{"formula": "simple cubic Si", "xc": "DFT-PBEsol", "density [g/cm^3]": 2.928, "mean nearest-neighbour (NN) spacing [Å]": 2.516, "lattice constant a [Å]": 2.516, "average of the 3 shortest interatomic distances from the Si site [Å]": 2.516, "experiment": "Si (cubic, Fd-3m): density 2.33 g/cm³ (298 K)"}
{"formula": "Sr2HfPbO6", "sg": "P4/mmm", "xc": "DFT-PBEsol", "density [g/cm^3]": 7.592, "mean nearest-neighbour (NN) spacing [Å]": 2.227, "lattice constant a [Å]": 5.872, "lattice parameter c [Å]": 4.167, "average of the 6 shortest interatomic distances from the Pb site [Å]": 2.109}
{"formula": "Cd2STe", "sg": "P3m1", "case": "ordering with P3m1 symmetry, 38% of pairs unlike", "xc": "DFT-r2SCAN", "density [g/cm^3]": 5.299, "mean nearest-neighbour (NN) spacing [Å]": 2.634, "lattice constant a [Å]": 4.397, "lattice parameter c [Å]": 28.78}
{"formula": "Nb", "xc": "DFT-PBE", "density [g/cm^3]": 8.518, "mean nearest-neighbour (NN) spacing [Å]": 2.865, "lattice constant a [Å]": 3.309, "average of the 8 shortest interatomic distances from the Nb site [Å]": 2.865, "experiment": "density 8.57 g/cm³ (at STP), a = 3.301 Å (cubic)"}
{"formula": "β′-AgZn", "xc": "DFT-PBE", "density [g/cm^3]": 8.951, "mean nearest-neighbour (NN) spacing [Å]": 2.753, "lattice constant a [Å]": 3.179, "average of the 8 shortest interatomic distances from the Zn site [Å]": 2.753, "experiment": "a = 3.16 Å (β', B2, medium-temperature phase)"}
{"formula": "Pb2HfNbO6", "sg": "P4/mmm", "case": "P4/mmm order with 33% unlike pairs", "xc": "DFT-r2SCAN", "density [g/cm^3]": 9.484, "mean nearest-neighbour (NN) spacing [Å]": 2.205}
{"formula": "GeHf2N4", "sg": "Pm", "xc": "DFT-PBEsol", "density [g/cm^3]": 7.815, "mean nearest-neighbour (NN) spacing [Å]": 1.947, "lattice constant a [Å]": 8.085, "b-axis length [Å]": 3.362, "lattice parameter c [Å]": 8.512, "conventional unit-cell parameter β [°]": 116.9}
{"formula": "Sn4Pb9Si3", "sg": "P3m1", "xc": "DFT-r2SCAN", "density [g/cm^3]": 7.076, "mean nearest-neighbour (NN) spacing [Å]": 2.810, "lattice constant a [Å]": 4.606, "lattice parameter c [Å]": 30.96, "average of the 4 shortest interatomic distances from the Pb site [Å]": 2.879}